Formula, Symmetry, Theory, Result
C₈H₁₀N₆O₅, P2₁, r²SCAN+rVV10, mean Bader charge on carbon atoms 0.68 e; mean Bader charge on hydrogen atoms 0.25 e; mean Bader charge on oxygen atoms -0.66 e; mean Bader charge on nitrogen atoms -0.77 e
Ag₄Zn₂Ga₅, C2/m, r2SCAN, mean Bader charge on silver atoms -0.17 e; mean Bader charge on zinc atoms 0.17 e; mean Bader charge on gallium atoms 0.07 e
Ca₃Ni₂Ge₂, Pbcm, r2SCAN, mean Bader charge on calcium atoms 1.32 e; mean Bader charge on nickel atoms -0.68 e; mean Bader charge on germanium atoms -1.30 e
CaInGa, P-6m2, r2SCAN, mean Bader charge on calcium atoms 1.33 e; mean Bader charge on indium atoms -0.64 e; mean Bader charge on gallium atoms -0.70 e
Ca₂Ir₂InSn₃, Cm, r2SCAN, mean Bader charge on calcium atoms 1.39 e; mean Bader charge on iridium atoms -1.60 e; mean Bader charge on indium atoms 0.15 e; mean Bader charge on tin atoms 0.09 e
Sr6TeSe3S2, C2/m, r²SCAN+rVV10, mean Bader charge on strontium atoms 1.51 e; mean Bader charge on tellurium atoms -1.44 e; mean Bader charge on selenium atoms -1.50 e; mean Bader charge on sulfur atoms -1.54 e
Rb3Bi2Cl6F3, P-3m1, r²SCAN+rVV10, mean Bader charge on rubidium atoms 0.89 e; mean Bader charge on bismuth atoms 1.91 e; mean Bader charge on chlorine atoms -0.68 e; mean Bader charge on fluorine atoms -0.81 e
SrLa₃Al₈, R3m, r2SCAN, mean Bader charge on strontium atoms 1.18 e; mean Bader charge on lanthanum atoms 1.10 e; mean Bader charge on aluminum atoms -0.56 e
NH4CdCl3-type RbSnI₃, -, r²SCAN+rVV10, mean Bader charge on rubidium atoms 0.84 e; mean Bader charge on tin atoms 0.97 e; mean Bader charge on iodine atoms -0.60 e
Sr3MgOs2O9, P-3m1, r2SCAN, mean Bader charge on strontium atoms 1.64 e; mean Bader charge on magnesium atoms 1.77 e; mean Bader charge on osmium atoms 2.32 e; mean Bader charge on oxygen atoms -1.26 e
CsTlW₂O₈, P3̄m1, r2SCAN, mean Bader charge on cesium atoms 0.92 e; mean Bader charge on thallium atoms 1.90 e; mean Bader charge on tungsten atoms 2.95 e; mean Bader charge on oxygen atoms -1.09 e
Er₂OBr₃, C2/m, r²SCAN+rVV10, mean Bader charge on erbium atoms 1.88 e; mean Bader charge on oxygen atoms -1.46 e; mean Bader charge on bromine atoms -0.72 e